Relaxed structures from a DFT study of Zr on Ga's site in Ga7AlAs8 (F-43m)

They can include metastable forms and reference structures, such as a clean host or a free molecule. Learned potentials proposed many of the starting structures, and made any amorphous part.

A periodic cell (Al4As32Ga27Zr, charge +1), relaxed in r2SCAN with forces of up to 0.16 eV/Å left:
64
Lattice="0 11.3396 0 -11.3396 0 0 0 0 11.3396" pbc="T T T"
Ga -8.481 2.859 0.012
Al -0.006 5.667 0
Al -5.673 11.334 0
Zr -0.079 11.26 0.073
As -7.073 1.424 1.412
As -9.916 4.267 1.412
As -4.268 4.274 1.424
As -7.066 7.073 1.423
As -1.414 7.09 1.41
As -4.25 9.926 1.41
As -1.511 1.555 1.505
As -9.785 9.83 1.506
Ga -5.671 2.844 2.834
Ga -8.496 5.669 2.834
Ga -2.837 5.686 2.833
Ga -5.654 8.503 2.833
Ga -8.444 0.036 2.883
Ga -2.879 0 2.874
Ga -11.304 2.895 2.882
Ga 0.001 8.461 2.874
As -1.413 9.926 4.245
As -9.925 1.415 4.261
As -4.276 1.429 4.273
As -7.087 4.254 4.251
As -1.427 4.274 4.263
As -9.911 7.063 4.273
As -4.259 7.081 4.255
As -7.065 9.913 4.263
Ga -2.836 8.504 5.65
Ga -5.681 0.001 5.676
Ga -8.502 2.838 5.663
Ga -2.837 2.845 5.667
Al -5.674 5.665 5.67
Ga 0.001 5.658 5.676
Ga -8.495 8.502 5.667
Al -0.005 11.335 5.668
As -7.089 1.426 7.084
As -1.417 1.424 7.07
As -9.913 4.252 7.084
As -4.256 4.255 7.082
As -7.085 7.084 7.082
As -1.426 7.072 7.06
As -9.917 9.922 7.07
As -4.268 9.913 7.06
Ga -2.888 0.035 8.441
Ga -11.305 8.451 8.442
Ga -5.668 2.839 8.497
Ga -0.014 2.857 8.478
Ga -8.5 5.671 8.497
Ga -2.837 5.67 8.492
Ga -5.67 8.503 8.492
Ga -8.483 11.325 8.478
As -1.512 9.828 9.782
As -9.905 1.436 9.902
As -4.267 1.414 9.92
As -7.087 4.252 9.91
As -1.417 4.264 9.911
As -9.926 7.072 9.92
As -4.277 7.062 9.908
As -7.075 9.923 9.911
Ga -2.89 2.894 11.299
Ga -5.68 5.66 11.337
Ga -8.447 8.451 11.299
Ga -2.88 8.46 11.337

A periodic cell (Al4As32Ga27Zr, charge -1, atomic moments summing to 1.2 μB), relaxed in r2SCAN with forces of up to 0.12 eV/Å left:
64
Lattice="0 11.3396 0 -11.3396 0 0 0 0 11.3396" pbc="T T T"
Zr -11.321 0.022 0.005
Al -5.674 0.005 0.014
Ga -2.853 2.859 0.018
Al -11.335 5.666 0.014
Ga -5.659 5.681 0.008
Ga -8.483 8.488 0.019
Ga -2.855 8.485 -0.001
As -7.085 1.428 1.428
As -9.911 4.255 1.428
As -4.261 4.28 1.423
As -7.06 7.08 1.422
As -1.411 7.086 1.426
As -4.253 9.929 1.425
As -1.491 1.506 1.509
As -9.839 9.849 1.51
Ga -5.664 2.841 2.837
Ga -8.498 5.677 2.836
Ga -2.832 5.681 2.844
Ga -5.659 8.509 2.844
Ga -2.853 0.014 2.866
Ga -0.006 2.86 2.877
Ga -11.327 8.484 2.869
Ga -8.482 11.333 2.876
As -9.922 1.419 4.272
As -4.261 1.429 4.273
As -7.08 4.26 4.256
As -1.413 4.282 4.28
As -9.911 7.077 4.274
As -4.254 7.087 4.268
As -7.058 9.928 4.279
As -1.409 9.93 4.266
Al -11.337 0.003 5.691
Ga -5.657 0.005 5.673
Ga -8.499 2.84 5.669
Ga -2.827 2.839 5.677
Ga -11.336 5.683 5.674
Al -5.67 5.67 5.684
Ga -8.501 8.514 5.677
Ga -2.83 8.511 5.669
As -7.055 1.431 7.067
As -1.413 1.428 7.098
As -9.91 4.284 7.068
As -4.244 4.258 7.093
As -7.082 7.096 7.094
As -1.411 7.081 7.075
As -9.911 9.927 7.098
As -4.26 9.929 7.074
Ga -8.457 0.017 8.476
Ga -5.656 2.837 8.513
Ga -11.323 2.881 8.477
Ga -8.503 5.683 8.513
Ga -2.826 5.678 8.509
Ga -5.662 8.513 8.51
Ga -0.007 8.487 8.499
Ga -2.854 11.333 8.499
As -9.806 1.533 9.817
As -4.256 1.419 9.937
As -7.053 4.287 9.919
As -1.414 4.263 9.927
As -9.92 7.085 9.937
As -4.261 7.079 9.924
As -7.078 9.925 9.928
As -1.489 9.852 9.861
Ga -8.46 2.88 11.329

A periodic cell (Al4As32Ga27Zr, atomic moments summing to 0.6 μB), relaxed in r2SCAN with forces of up to 0.14 eV/Å left:
64
Lattice="0 11.3396 0 -11.3396 0 0 0 0 11.3396" pbc="T T T"
Ga -5.681 5.659 -0.001
Al -0.004 5.664 0
Ga -8.467 8.466 0.001
Zr -0.036 11.287 0.005
As -7.079 1.425 1.412
As -9.914 4.265 1.418
As -4.27 4.279 1.421
As -7.061 7.068 1.422
As -1.419 7.083 1.41
As -4.255 9.92 1.41
As -1.49 1.531 1.486
As -9.82 9.83 1.511
Ga -2.854 0.001 2.849
Ga -5.666 2.84 2.83
Ga -8.495 5.67 2.835
Ga -2.837 5.683 2.835
Ga -5.66 8.505 2.835
Ga -8.469 0.018 2.862
Ga -11.332 2.877 2.864
Ga -11.334 8.462 2.867
As -1.412 9.923 4.247
As -9.928 1.415 4.255
As -4.262 1.42 4.258
As -7.084 4.25 4.252
As -1.423 4.274 4.264
As -9.913 7.063 4.272
As -4.258 7.084 4.258
As -7.074 9.92 4.261
Ga -5.671 0 5.665
Ga -8.505 2.835 5.663
Ga -2.831 2.835 5.665
Al -5.674 5.666 5.671
Ga 0.001 5.663 5.671
Ga -8.505 8.509 5.669
Ga -2.834 8.508 5.657
Al -0.003 11.335 5.672
As -7.076 1.422 7.073
As -1.415 1.421 7.084
As -4.254 4.248 7.079
As -9.913 4.265 7.073
As -7.088 7.089 7.081
As -1.423 7.069 7.061
As -9.923 9.922 7.087
As -4.266 9.92 7.067
Ga -8.48 0.002 8.481
Ga -2.873 0.015 8.471
Ga -5.666 2.836 8.502
Ga -11.338 2.87 8.479
Ga -8.503 5.678 8.502
Ga -2.838 5.666 8.493
Ga -11.338 8.462 8.471
Ga -5.674 8.507 8.498
As -1.543 9.801 9.819
As -4.261 1.417 9.926
As -9.858 1.496 9.863
As -7.077 4.264 9.91
As -1.423 4.263 9.913
As -4.292 7.048 9.905
As -9.925 7.078 9.926
As -7.085 9.92 9.917
Ga -8.477 2.869 11.336
Ga -2.872 2.879 11.337
Ga -2.898 8.441 11.329
Al -5.675 11.335 11.338

A periodic cell (Al4As32Ga27Zr, charge +1), relaxed in r2SCAN with forces of up to 0.16 eV/Å left:
64
Lattice="0 11.3396 0 -11.3396 0 0 0 0 11.3396" pbc="T T T"
As -1.505 1.328 1.281
As -7.068 1.423 1.402
As -9.898 4.275 1.394
As -4.253 4.259 1.408
As -7.083 7.093 1.405
As -1.41 7.102 1.406
As -9.914 9.919 1.409
As -4.272 9.903 1.403
Ga -5.665 2.841 2.826
Ga -8.476 5.699 2.845
Ga -2.882 5.739 2.801
Ga -11.337 8.511 2.828
Ga -5.67 8.496 2.833
Ga -8.439 11.296 2.796
Ga -2.874 11.298 2.833
Zr -0.065 2.76 2.905
As -4.249 1.426 4.244
As -7.068 4.264 4.245
As -9.913 7.104 4.247
As -1.405 9.93 4.246
As -9.789 1.32 4.347
As -1.503 4.389 4.337
As -4.269 7.106 4.265
As -7.063 9.908 4.256
Ga -5.656 0.002 5.664
Ga -2.873 2.838 5.708
Ga -8.439 2.87 5.711
Ga -11.305 5.734 5.716
Al -5.67 5.677 5.676
Ga -8.493 8.508 5.672
Ga -2.831 8.52 5.661
Al -11.331 11.296 5.713
As -7.062 1.41 7.097
As -1.407 1.424 7.078
As -9.914 4.259 7.089
As -4.271 4.265 7.105
As -7.082 7.091 7.089
As -1.424 7.112 7.098
As -9.909 9.897 7.109
As -4.248 9.926 7.082
Ga -2.831 0.006 8.489
Ga -11.336 2.838 8.497
Ga -5.672 2.836 8.51
Ga -8.5 5.682 8.505
Ga -2.833 5.679 8.5
Ga -11.332 8.494 8.513
Ga -5.665 8.51 8.499
Ga -8.493 11.336 8.498
As -9.912 1.42 9.905
As -4.269 1.405 9.9
As -7.081 4.265 9.917
As -1.412 4.26 9.904
As -9.921 7.08 9.926
As -4.252 7.09 9.917
As -7.084 9.92 9.916
As -1.424 9.908 9.896
Ga -8.476 2.825 11.309
Ga -2.882 2.865 11.271
Ga -5.667 5.678 11.333
Al -0.01 5.681 11.324
Ga -8.5 8.503 11.325
Ga -2.834 8.507 11.33
Ga -11.306 11.291 11.275
Al -5.67 11.332 11.329

A periodic cell (Al4As32Ga27Zr, charge -1, atomic moments summing to 1.2 μB), relaxed in r2SCAN with forces of up to 0.13 eV/Å left:
64
Lattice="0 11.3396 0 -11.3396 0 0 0 0 11.3396" pbc="T T T"
Ga -5.664 5.665 0.003
Ga -2.829 8.503 0
As -9.8 4.377 1.291
As -1.499 1.344 1.356
As -7.079 1.413 1.407
As -4.245 4.252 1.415
As -7.061 7.112 1.406
As -1.414 7.081 1.415
As -9.918 9.924 1.415
As -4.275 9.898 1.402
Zr -11.308 2.847 2.819
Ga -5.67 2.837 2.831
Ga -8.464 5.707 2.823
Ga -11.336 8.504 2.832
Ga -5.663 8.503 2.836
Ga -8.476 11.315 2.845
Ga -2.876 11.309 2.815
Ga -2.856 5.689 2.854
As -1.419 9.927 4.246
As -9.834 1.331 4.337
As -4.261 1.414 4.252
As -7.079 4.26 4.255
As -1.496 4.311 4.323
As -9.924 7.08 4.253
As -4.269 7.105 4.259
As -7.065 9.903 4.251
Ga -8.476 2.824 5.693
Ga -2.873 2.851 5.695
Al -5.67 5.673 5.671
Ga -0.023 5.678 5.692
Ga -8.509 8.503 5.662
Ga -2.828 8.509 5.667
Al -11.333 11.317 5.689
Ga -5.669 11.337 5.672
As -7.066 1.418 7.105
As -1.418 1.421 7.08
As -9.918 4.253 7.086
As -4.272 4.267 7.105
As -7.087 7.092 7.084
As -1.415 7.109 7.103
As -9.916 9.913 7.093
As -4.245 9.925 7.085
Ga -8.51 0.004 8.504
Ga -2.828 0.004 8.5
Ga -11.337 2.835 8.506
Ga -5.661 2.834 8.501
Ga -8.505 5.673 8.499
Ga -2.83 5.669 8.505
Ga -11.336 8.511 8.494
Ga -5.665 8.507 8.502
As -9.922 1.415 9.929
As -4.271 1.41 9.902
As -7.06 4.262 9.894
As -1.415 4.255 9.927
As -9.92 7.111 9.896
As -4.248 7.086 9.923
As -7.087 9.924 9.917
As -1.414 9.903 9.897
Ga -8.463 2.846 11.3
Ga -2.857 2.815 11.317
Al -11.322 5.704 11.305
Ga -8.506 8.508 11.335
Al -5.67 11.336 11.335
Ga -0.025 11.315 11.328

A periodic cell (Al4As32Ga27Zr, atomic moments summing to 0.6 μB), relaxed in r2SCAN with forces of up to 0.14 eV/Å left:
64
Lattice="0 11.3396 0 -11.3396 0 0 0 0 11.3396" pbc="T T T"
As -1.522 1.308 1.316
As -9.832 4.323 1.346
As -7.069 1.416 1.404
As -4.248 4.258 1.411
As -7.069 7.103 1.405
As -1.412 7.089 1.413
As -9.911 9.926 1.414
As -4.281 9.894 1.4
Ga -5.667 2.841 2.828
Zr -0.038 2.816 2.845
Ga -8.462 5.701 2.83
Ga -2.87 5.715 2.838
Ga -11.334 8.508 2.828
Ga -5.67 8.499 2.833
Ga -8.454 11.315 2.832
Ga -2.888 11.288 2.825
As -4.256 1.419 4.248
As -9.914 7.093 4.249
As -1.414 9.925 4.244
As -9.814 1.342 4.327
As -7.069 4.265 4.252
As -4.276 7.108 4.262
As -7.059 9.907 4.255
As -1.516 4.351 4.354
Ga -5.658 0 5.668
Ga -8.454 2.838 5.693
Ga -2.883 2.843 5.714
Ga -11.325 5.705 5.698
Al -5.672 5.677 5.677
Ga -8.499 8.512 5.667
Ga -2.83 8.511 5.663
Al -11.333 11.319 5.686
As -7.061 1.414 7.101
As -1.413 1.423 7.08
As -9.911 4.254 7.082
As -4.278 4.267 7.111
As -7.087 7.094 7.086
As -1.417 7.104 7.097
As -9.918 9.913 7.094
As -4.245 9.925 7.084
Ga -8.5 0.001 8.496
Ga -2.83 0.007 8.496
Ga -11.335 2.84 8.499
Ga -5.668 2.835 8.508
Ga -8.501 5.677 8.503
Ga -2.828 5.67 8.504
Ga -11.334 8.505 8.503
Ga -5.665 8.508 8.499
As -9.914 1.421 9.916
As -4.275 1.406 9.901
As -7.068 4.264 9.905
As -1.411 4.255 9.919
As -9.923 7.093 9.914
As -4.247 7.089 9.918
As -7.088 9.921 9.913
As -1.418 9.912 9.904
Ga -8.461 2.838 11.307
Ga -2.87 2.832 11.294
Al -11.333 5.686 11.323
Ga -5.662 5.674 11.334
Ga -8.501 8.504 11.331
Ga -2.829 8.503 11.337
Ga -11.324 11.308 11.303
Al -5.673 11.33 11.33

A periodic cell (Al4As32Ga27Zr, charge -1, atomic moments summing to 1.2 μB), relaxed in r2SCAN:
64
Lattice="0 11.3396 0 -11.3396 0 0 0 0 11.3396" pbc="T T T"
Ga -8.594 2.923 0.059
Al -11.246 5.559 0.073
As -1.354 1.47 1.302
As -4.302 9.844 1.344
As -7.091 1.438 1.364
As -4.222 4.267 1.368
As -7.099 7.056 1.399
As -1.374 7.083 1.362
As -9.892 9.944 1.367
As -10.112 4.042 1.595
Ga -2.879 11.295 2.601
Ga -8.593 5.579 2.709
Ga -8.485 0.013 2.817
Ga -5.677 2.868 2.764
Ga -2.819 5.7 2.798
Ga -11.287 8.504 2.778
Ga -5.685 8.456 2.824
Zr -1.186 1.683 3.953
As -9.876 1.39 4.248
As -4.239 1.466 4.168
As -7.088 4.272 4.192
As -1.356 4.331 4.164
As -9.882 7.083 4.202
As -4.234 7.092 4.235
As -7.052 9.926 4.216
As -1.333 9.957 4.2
Ga -5.618 0.016 5.612
Ga -8.482 2.825 5.619
Ga -11.331 5.696 5.631
Al -5.672 5.667 5.624
Ga -8.457 8.487 5.625
Ga -2.79 8.545 5.607
Ga -2.885 3.033 5.675
Al -11.147 11.246 5.73
As -7.05 1.418 7.043
As -1.34 1.429 7.016
As -9.891 4.27 7.031
As -4.218 9.935 7.038
As -4.299 4.294 7.129
As -7.062 7.075 7.063
As -1.399 7.109 7.051
As -9.84 9.825 7.151
Ga -2.792 0.021 8.435
Ga -8.452 0.007 8.488
Ga -11.284 2.846 8.461
Ga -5.685 2.815 8.509
Ga -8.491 5.665 8.493
Ga -2.785 5.682 8.487
Ga -11.314 8.444 8.526
Ga -5.635 8.505 8.461
As -9.876 1.431 9.889
As -4.235 1.403 9.879
As -7.099 4.232 9.92
As -1.369 4.262 9.888
As -9.921 7.031 9.95
As -4.23 7.082 9.89
As -7.054 9.91 9.895
As -1.392 9.923 9.865
Ga -11.325 0.005 11.276
Al -5.671 0.012 11.307
Ga -2.819 2.835 11.273
Ga -5.668 5.667 11.305
Ga -8.488 8.492 11.309
Ga -2.79 8.494 11.286

A periodic cell (Al8As64Ga55Zr, charge +1), relaxed in r2SCAN:
128
Lattice="-11.3396 0 11.3396 0 11.3396 11.3396 -11.3396 11.3396 0" pbc="T T T"
As -1.494 1.342 1.338
As -4.263 4.252 1.421
As -7.082 7.087 1.414
As -9.919 9.905 1.414
Zr -0.002 2.837 2.835
As -4.262 1.419 4.253
As -7.09 4.257 4.254
As -1.496 4.333 4.331
As -9.918 7.083 4.253
As -4.272 7.105 4.262
As -12.753 9.912 4.254
As -7.075 9.908 4.258
As -9.838 12.687 4.324
Ga -11.34 5.67 5.669
Al -5.676 5.668 5.669
Ga -8.507 8.499 5.674
Al -11.352 11.312 5.697
Ga -14.216 14.157 5.715
As -7.085 1.418 7.085
As -9.92 4.253 7.082
As -4.271 4.258 7.104
As -12.754 7.086 7.089
As -7.084 7.086 7.085
As -1.425 7.105 7.106
As -15.588 9.922 7.087
As -9.921 9.915 7.095
As -4.252 9.923 7.089
As -7.072 12.748 7.103
As -12.753 12.757 7.093
As -9.924 15.594 7.102
Ga -14.175 5.672 8.502
Ga -8.507 5.672 8.498
Ga -17.007 8.507 8.502
Ga -11.342 8.505 8.504
Ga -5.672 8.504 8.505
Ga -14.174 11.338 8.509
Ga -8.507 11.334 8.511
Ga -17.009 14.166 8.508
Ga -11.342 14.174 8.519
Ga -14.174 17.004 8.513
As -9.921 1.414 9.909
As -12.749 4.254 9.913
As -7.076 4.26 9.911
As -15.591 7.089 9.92
As -9.918 7.098 9.912
As -4.252 7.089 9.922
As -18.421 9.924 9.92
As -12.755 9.922 9.922
As -7.084 9.923 9.924
As -1.423 9.908 9.909
As -4.268 12.749 9.909
As -15.59 12.755 9.923
As -9.918 12.756 9.926
As -12.755 15.597 9.928
As -7.085 15.594 9.921
As -9.919 18.427 9.92
Al -11.35 5.703 11.307
Ga -14.174 8.507 11.336
Ga -8.507 8.512 11.338
Al -17 11.334 11.332
Ga -11.34 11.341 11.339
Al -5.674 11.339 11.341
Ga -19.801 14.147 11.298
Ga -14.17 14.172 11.337
Ga -8.503 14.179 11.341
Ga -17 17.005 11.342
Al -11.332 17.011 11.338
Ga -14.173 19.838 11.345
As -9.838 4.328 12.681
As -7.073 7.1 12.747
As -12.752 7.093 12.757
As -15.587 9.925 12.751
As -9.921 9.927 12.757
As -4.266 9.91 12.753
As -18.41 12.754 12.754
As -12.753 12.758 12.756
As -7.087 12.755 12.752
As -15.584 15.592 12.757
As -9.92 15.595 12.754
As -12.754 18.421 12.752
Ga -19.801 11.297 14.148
Ga -14.219 5.718 14.156
Ga -17.005 8.51 14.162
Ga -11.343 8.518 14.175
Ga -14.171 11.339 14.169
Ga -8.505 11.345 14.176
Ga -16.993 14.172 14.174
Ga -11.335 14.178 14.172
Ga -5.685 14.175 14.175
Ga -14.171 17.013 14.177
Ga -8.502 17.009 14.169
Ga -19.799 17.052 14.2
Ga -17.008 19.842 14.183
Ga -11.34 19.83 14.174
Ga -14.212 22.636 14.197
As -9.924 7.099 15.593
As -12.756 9.93 15.594
As -7.087 9.924 15.591
As -15.585 12.754 15.595
As -9.924 12.758 15.592
As -18.409 15.593 15.591
As -12.755 15.593 15.591
As -15.591 18.426 15.595
Ga -14.172 8.514 17.005
Ga -17.002 11.34 17.007
Al -11.334 11.341 17.007
Ga -14.171 14.179 17.01
Ga -8.504 14.172 17.005
Al -17.002 17.014 17.014
Ga -19.836 19.849 17.014
Ga -14.175 19.838 17.012
Ga -17.012 22.674 17.013
Ga -19.798 14.201 17.054
Ga -22.661 17.054 17.055
As -9.918 9.925 18.422
As -12.755 12.753 18.419
As -15.588 15.598 18.424
As -18.421 18.428 18.425
Ga -14.172 11.344 19.837
Ga -17.004 14.188 19.841
Ga -11.341 14.174 19.83
Ga -19.835 17.018 19.847
Ga -22.664 19.849 19.843
Ga -19.835 22.672 19.836
Ga -14.216 14.198 22.633
Ga -22.656 22.637 22.639
Ga -17.01 17.014 22.672
Ga -19.833 19.837 22.668

A periodic cell (Al8As64Ga55Zr, charge -1, atomic moments summing to 1.2 μB), relaxed in r2SCAN:
128
Lattice="-11.3396 0 11.3396 0 11.3396 11.3396 -11.3396 11.3396 0" pbc="T T T"
Ga -8.512 8.507 0.003
As -1.496 1.34 1.344
As -4.257 4.251 1.417
As -7.091 7.085 1.416
As -9.925 9.924 1.42
Ga -2.859 5.69 2.85
Ga -11.343 8.508 2.836
Ga -5.664 8.498 2.832
Ga -8.474 11.311 2.849
As -4.257 1.416 4.251
As -7.088 4.254 4.255
As -1.499 4.324 4.328
As -9.924 7.088 4.254
As -4.27 7.099 4.257
As -12.759 9.929 4.251
As -7.063 9.897 4.252
As -9.832 12.667 4.34
Ga -5.669 0.002 5.667
Ga -2.866 2.852 5.695
Ga -11.34 5.67 5.671
Al -5.676 5.673 5.671
Ga -0.017 5.689 5.689
Ga -14.17 8.508 5.664
Ga -8.506 8.506 5.672
Ga -2.84 8.506 5.671
Al -11.329 11.322 5.687
Ga -5.672 11.337 5.672
Ga -8.478 14.162 5.695
As -7.091 1.414 7.088
As -9.924 4.253 7.09
As -4.276 4.261 7.104
As -12.76 7.086 7.088
As -7.089 7.087 7.085
As -1.421 7.101 7.101
As -15.593 9.92 7.088
As -9.93 9.909 7.1
As -4.256 9.923 7.09
As -12.757 12.757 7.081
As -7.068 12.759 7.108
As -9.923 15.591 7.088
Ga -8.51 0 8.511
Ga -11.344 2.834 8.51
Ga -14.172 5.663 8.509
Ga -8.505 5.675 8.504
Ga -2.839 5.671 8.507
Ga -11.338 8.504 8.505
Ga -5.676 8.505 8.505
Ga -14.171 11.344 8.499
Ga -8.506 11.336 8.501
Ga -2.839 11.34 8.505
Ga -17.006 14.172 8.502
Ga -11.342 14.172 8.5
Ga -8.51 17.008 8.502
Ga -11.338 19.84 8.503
As -9.927 1.416 9.925
As -12.759 4.252 9.928
As -7.066 4.256 9.899
As -15.594 7.085 9.923
As -9.93 7.097 9.912
As -4.257 7.088 9.923
As -18.427 9.922 9.926
As -12.76 9.922 9.921
As -7.09 9.926 9.922
As -1.421 9.901 9.901
As -15.594 12.752 9.924
As -9.923 12.755 9.921
As -4.274 12.755 9.908
As -12.759 15.592 9.922
As -7.091 15.593 9.923
As -9.926 18.422 9.927
Ga -8.473 2.847 11.31
Al -11.332 5.689 11.323
Ga -5.67 5.672 11.338
Ga -14.174 8.502 11.343
Ga -8.505 8.504 11.334
Ga -2.839 8.504 11.34
Al -17.013 11.342 11.343
Ga -11.339 11.336 11.337
Al -5.675 11.338 11.337
Ga -0.021 11.314 11.317
Ga -14.177 14.173 11.338
Ga -8.506 14.173 11.34
Ga -2.861 14.157 11.32
Al -11.345 17.009 11.339
Ga -5.67 17.005 11.343
As -9.829 4.342 12.664
As -12.759 7.086 12.755
As -7.072 7.106 12.756
As -15.594 9.924 12.755
As -9.922 9.92 12.756
As -4.279 9.904 12.752
As -18.425 12.754 12.757
As -12.758 12.754 12.757
As -7.088 12.754 12.754
As -15.594 15.592 12.758
As -9.927 15.593 12.755
As -12.759 18.426 12.756
Ga -8.479 5.695 14.164
Ga -11.342 8.5 14.174
Ga -14.178 11.336 14.177
Ga -8.505 11.339 14.174
Ga -2.865 11.315 14.155
Zr -22.663 14.17 14.172
Ga -17.016 14.174 14.176
Ga -11.339 14.173 14.175
Ga -5.672 14.173 14.173
Ga -14.176 17.011 14.174
Ga -8.507 17.007 14.176
Ga -17.009 19.843 14.177
As -9.923 7.09 15.595
As -12.759 9.921 15.594
As -7.09 9.922 15.594
As -15.596 12.756 15.595
As -9.928 12.751 15.596
As -18.425 15.594 15.595
As -12.759 15.591 15.593
As -15.593 18.424 15.597
Ga -8.508 8.502 17.012
Al -11.345 11.337 17.013
Ga -14.176 14.172 17.013
Ga -8.507 14.174 17.009
Al -17.011 17.005 17.007
As -9.925 9.924 18.427
As -12.758 12.755 18.428
As -15.593 15.594 18.426
As -18.426 18.422 18.425
Ga -17.006 14.177 19.847
Ga -17.013 19.842 19.845

A periodic cell (Al8As64Ga55Zr, atomic moments summing to 0.6 μB), relaxed in r2SCAN:
128
Lattice="-11.3396 0 11.3396 0 11.3396 11.3396 -11.3396 11.3396 0" pbc="T T T"
As -1.508 1.334 1.341
As -4.264 4.254 1.416
As -7.089 7.087 1.416
As -9.919 9.918 1.419
Ga -2.877 5.705 2.84
Zr -11.338 14.175 2.836
As -4.264 1.413 4.254
As -7.09 4.254 4.255
As -1.514 4.333 4.334
As -9.921 7.087 4.254
As -4.279 7.105 4.259
As -12.757 9.925 4.251
As -7.064 9.903 4.257
As -9.824 12.679 4.327
Ga -2.879 2.838 5.705
Ga -11.338 5.669 5.672
Al -5.68 5.671 5.671
Ga -14.168 8.505 5.669
Ga -8.505 8.504 5.673
Al -11.338 11.324 5.682
As -7.089 1.414 7.089
As -9.921 4.251 7.091
As -4.279 4.26 7.105
As -12.755 7.085 7.089
As -7.089 7.086 7.088
As -1.419 7.098 7.097
As -15.589 9.92 7.088
As -9.926 9.916 7.093
As -4.249 9.92 7.092
As -12.755 12.759 7.08
As -7.064 12.751 7.104
As -9.919 15.588 7.088
Ga -11.343 2.834 8.507
Ga -14.169 5.666 8.509
Ga -8.506 5.672 8.507
Ga -17.009 8.503 8.506
Ga -11.337 8.504 8.505
Ga -5.673 8.504 8.505
Ga -19.843 11.335 8.507
Ga -14.17 11.342 8.502
Ga -8.505 11.336 8.503
Ga -17.007 14.167 8.506
Ga -11.341 14.173 8.504
Ga -14.175 17.005 8.505
As -9.92 1.417 9.922
As -12.756 4.249 9.929
As -7.064 4.257 9.905
As -15.59 7.085 9.923
As -9.926 7.093 9.919
As -4.25 7.089 9.92
As -18.423 9.922 9.924
As -12.756 9.921 9.921
As -7.089 9.922 9.921
As -1.419 9.909 9.91
As -15.588 12.753 9.923
As -9.921 12.756 9.921
As -4.277 12.751 9.908
As -12.755 15.594 9.921
As -7.09 15.592 9.92
As -9.923 18.423 9.924
Al -11.34 5.684 11.326
Ga -14.171 8.503 11.341
Ga -8.504 8.504 11.337
Al -17.001 11.336 11.337
Ga -11.337 11.338 11.338
Al -5.678 11.336 11.338
Ga -19.801 14.172 11.309
Ga -14.17 14.173 11.336
Ga -8.505 14.175 11.341
Ga -2.873 14.168 11.309
Ga -16.999 17.009 11.339
Al -11.339 17.008 11.338
Ga -5.674 17.01 11.336
Ga -14.175 19.842 11.343
Ga -11.335 22.652 11.316
As -9.82 4.332 12.68
As -12.757 7.084 12.759
As -7.064 7.104 12.752
As -15.588 9.923 12.754
As -9.92 9.92 12.757
As -4.279 9.903 12.751
As -18.41 12.752 12.754
As -12.753 12.756 12.756
As -7.089 12.753 12.754
As -15.585 15.592 12.757
As -9.923 15.594 12.755
As -12.754 18.425 12.754
Ga -17.006 8.506 14.167
Ga -11.342 8.504 14.174
Ga -19.801 11.306 14.174
Ga -14.171 11.336 14.173
Ga -8.505 11.341 14.176
Ga -2.876 11.302 14.17
Ga -17.002 14.174 14.175
Ga -11.335 14.175 14.174
Ga -5.678 14.173 14.175
Ga -19.799 17.041 14.176
Ga -14.171 17.013 14.177
Ga -8.505 17.008 14.174
Ga -17.007 19.842 14.182
Ga -11.342 19.843 14.176
As -9.918 7.089 15.591
As -12.755 9.923 15.594
As -7.09 9.92 15.594
As -15.586 12.755 15.594
As -9.926 12.754 15.596
As -18.41 15.595 15.597
As -12.755 15.592 15.593
As -15.589 18.426 15.597
Ga -14.176 8.506 17.006
Ga -17 11.337 17.011
Al -11.339 11.337 17.011
Ga -19.801 14.174 17.04
Ga -14.171 14.175 17.014
Ga -8.506 14.172 17.009
Ga -22.672 17.034 17.033
Al -17 17.01 17.013
Ga -19.843 19.843 17.015
Ga -17.013 22.674 17.013
As -9.922 9.923 18.427
As -12.754 12.754 18.427
As -15.587 15.595 18.429
As -18.422 18.424 18.425
Ga -14.175 11.343 19.845
Ga -17.006 14.181 19.843
Ga -19.844 17.012 19.842
Ga -22.672 19.842 19.843
Ga -19.844 19.843 22.675

A periodic cell (Al4As32Ga27Zr, charge +1), relaxed in HSE06:
64
Lattice="0 11.3396 0 -11.3396 0 0 0 0 11.3396" pbc="T T T"
As -1.496 1.34 1.296
As -7.072 1.424 1.406
As -9.897 4.272 1.397
As -4.255 4.259 1.409
As -7.082 7.093 1.405
As -1.408 7.1 1.406
As -9.915 9.915 1.409
As -4.268 9.906 1.406
Ga -5.664 2.839 2.828
Ga -8.477 5.699 2.845
Ga -2.877 5.73 2.8
Ga -11.337 8.51 2.829
Ga -5.671 8.496 2.832
Ga -8.449 11.299 2.797
Ga -2.871 11.302 2.835
Zr -0.058 2.768 2.898
As -4.249 1.424 4.244
As -7.072 4.262 4.244
As -9.914 7.102 4.247
As -1.407 9.931 4.245
As -9.805 1.33 4.338
As -1.495 4.371 4.326
As -4.267 7.1 4.263
As -7.067 9.912 4.255
Ga -5.657 0.002 5.665
Ga -2.871 2.833 5.705
Ga -8.45 2.87 5.709
Ga -11.305 5.723 5.71
Al -5.671 5.673 5.674
Ga -8.496 8.508 5.672
Ga -2.831 8.518 5.66
Al -11.336 11.3 5.707
As -7.067 1.413 7.096
As -1.407 1.423 7.077
As -9.915 4.259 7.093
As -4.267 4.262 7.101
As -7.08 7.092 7.084
As -1.421 7.108 7.094
As -9.914 9.903 7.105
As -4.246 9.926 7.081
Ga -2.831 0.007 8.49
Ga -11.337 2.838 8.497
Ga -5.671 2.836 8.511
Ga -8.499 5.684 8.505
Ga -2.833 5.678 8.5
Ga -11.331 8.493 8.514
Ga -5.664 8.51 8.498
Ga -8.496 11.336 8.499
As -9.914 1.421 9.906
As -4.267 1.405 9.907
As -7.082 4.264 9.915
As -1.409 4.262 9.907
As -9.923 7.079 9.928
As -4.25 7.092 9.916
As -7.08 9.923 9.916
As -1.421 9.913 9.899
Ga -8.477 2.824 11.309
Ga -2.877 2.868 11.278
Ga -5.667 5.677 11.33
Al -0.008 5.678 11.329
Ga -8.499 8.502 11.323
Ga -2.833 8.508 11.33
Ga -11.305 11.298 11.284
Al -5.671 11.333 11.335
